Simulation summary

We ran WC on NbW3MoC5 in P3m1 and found that its density of electronic states g(E) within roughly 0.2 eV on either side of the Fermi level is 0.278 states/eV per atom. When AgZn2Ga in R3m (+3.38% shear strain between [1-100] and [11-20]) is calculated with DFT-LDA, the density of electronic states g(E) within roughly 0.2 eV on either side of the Fermi level is 0.267 states/eV per atom, the mean Fermi speed is 10.04 10⁵ m/s, the strain energy per atom is 1.141 meV atom⁻¹ and the shear stress σs is 0.673 GPa. We ran HSE06+D3(BJ) on VSn₂S₃Se₃ in R3 and found that its density of electronic states g(E) within roughly 0.2 eV on either side of the Fermi level is 0.217 states/eV per atom. When Ta₂Cu in I4/mmm is calculated with DFT (PBEsol), the density of electronic states g(E) within roughly 0.2 eV on either side of the Fermi level is 0.716 states/eV per atom and the mean Fermi speed is 4.944 10⁵ m/s. We ran HSE06 hybrid DFT on CaPt₃Si in I4mm and found that its density of electronic states g(E) within roughly 0.2 eV on either side of the Fermi level is 0.177 states/eV per atom. When NbFe₂ in I4/mmm is calculated with r2SCAN meta-GGA, the density of electronic states g(E) within roughly 0.2 eV on either side of the Fermi level is 0.566 states/eV per atom, the mean Fermi speed is 4.362 10⁵ m/s, the spin polarization near EF is -4.12 % and the largest on-site spin moment is 2.415 μB. When HfZr2Au in P4/mmm is calculated with BLYP, the density of electronic states g(E) within roughly 0.2 eV on either side of the Fermi level is 0.849 states/eV per atom and the mean Fermi speed is 2.647 10⁵ m/s. We ran HSE06 hybrid DFT on Mg₅Sc₃ in I4/mmm and found that its density of electronic states g(E) within roughly 0.2 eV on either side of the Fermi level is 0.654 states/eV per atom. We ran HSE12s+SOC on V₃Mo₅ in P4/mmm (at 4 gigapascals) (remark: doubtful: the average over energy may be far from the value at the Fermi level itself, and can even change the other way) and found that its density of electronic states g(E) within roughly 0.2 eV on either side of the Fermi level is 0.469 states/eV per atom. We ran rMS-RPBEl on Cu₂Sn₃ in P3̄m1 and found that its density of electronic states g(E) within roughly 0.2 eV on either side of the Fermi level is 0.392 states/eV per atom. When BaSrSb in P4/nmm is calculated with DFT-LDA, the density of electronic states g(E) within roughly 0.2 eV on either side of the Fermi level is 1.625 states/eV per atom. We ran r2SCAN meta-GGA on ScPtCu in Cmcm and found that its density of electronic states g(E) within roughly 0.2 eV on either side of the Fermi level is 0.582 states/eV per atom, its directionally averaged bare plasma frequency is 4.196 eV and its (ρλ)_avg over directions is 14.53 10⁻¹⁶ Ω m². We ran r2SCAN+D3(BJ) on ScZrCuZn in P4mm (on the lattice of ScZrAuZn) and found that its density of electronic states g(E) within roughly 0.2 eV on either side of the Fermi level is 1.146 states/eV per atom and its mean Fermi speed is 2.035 10⁵ m/s. When BaAl2Cd2 in I4/mmm is calculated with TM, the density of electronic states g(E) within roughly 0.2 eV on either side of the Fermi level is 0.429 states/eV per atom. When Ga3AlN3Sb in Cm (-2.4% biaxial strain in the (001) plane) is calculated with DFT (PBEsol), the density of electronic states g(E) within roughly 0.2 eV on either side of the Fermi level is 0.069 states/eV per atom, the strain energy per atom is 8.563 meV atom⁻¹ and the avg. in-plane stress (+ = tension) is -4.012 GPa. When Au₃SF₂ in Immm ([100] axis strained uniaxially by +0.8%) is calculated with PBEsol+D3(BJ), the density of electronic states g(E) within roughly 0.2 eV on either side of the Fermi level is 0.249 states/eV per atom.